First-principles data

## NbWO4 in P-421m
LDA results
density of states within about 0.4 eV of the Fermi level: 0.387 states/eV per atom

## ZnN6 in C2, +1% uniaxial strain along [100]
HSE06 results
computed band gap: 4.98 eV

## MoPd2 in I4/mmm
r²SCAN results
density: 11.33 g/cm³
mean distance to the nearest neighbour: 2.713 Å
lattice constant a: 3.299 Å
lattice constant c: 8.316 Å
mean distance from the Mo site to its 10 nearest neighbours: 2.725 Å

## Au2 Nb3 in I4/mmm, no. 139, +2.4% biaxial strain in the (001) plane, other dimensions held
GGA-PBEsol results
remark: without LO-TO splitting
top optical phonon: 233 cm⁻¹

## LiAgAl2Se4 in I-4
HSE06 results
lowest optical phonon at the zone centre (negative if imaginary): 50.74 cm⁻¹

## Li1 O4 Rb1 Zn3 in Cm, no. 8
HSE06 results
volume: 12.8 Å³ per atom

## As1 Cd1 N1 U1 in R-3m, no. 166
r²SCAN results
remark: doubtful
energy of formation: -0.96 eV per atom

## C1 Si5 in P3m1, no. 156
GFN1-xTB (tight binding) results
volume: 18.3 Å³ per atom

## NaInF2Cl2 in P4/mmm
TM results
energy of formation: -2.00 eV per atom

## Ti6Al2N in Fm-3m
LDA results
energy of formation: -0.76 eV per atom

## Hg5 Se8 Sn3 in R-3m, no. 166
r²SCAN results
density: 8.394 g/cm³
mean distance to the nearest neighbour: 2.904 Å
lattice constant a: 8.233 Å
lattice constant c: 20.12 Å
mean distance from the Hg site to its 6 nearest neighbours: 2.915 Å

## Ag3 Au1 in I4/mmm, no. 139, -3% biaxial strain in the (001) plane, other dimensions held
EAM (force field) results
lowest optical phonon at the zone centre (negative if imaginary): 112.1 cm⁻¹

## B2 N1 P1 in P-4m2, no. 115
GGA-PBEsol results
computed band gap: 0.28 eV

## Mg2 O3 Zn1 in P4/nmm, no. 129
PBEsol+D3(BJ) results
computed band gap: 2.26 eV

## Ba2 Cu1 F1 O2 in R-3m, no. 166, -1% biaxial strain in the (0001) plane
GGA-PBEsol results
energy relative to the unstrained cell: 1.032 meV/atom
mean in-plane stress, positive in tension: -0.791 GPa

## ordered Cd0.5Zn0.5S0.625Se0.375 in P3m1, no. 156
LDA results
volume: 22.5 Å³ per atom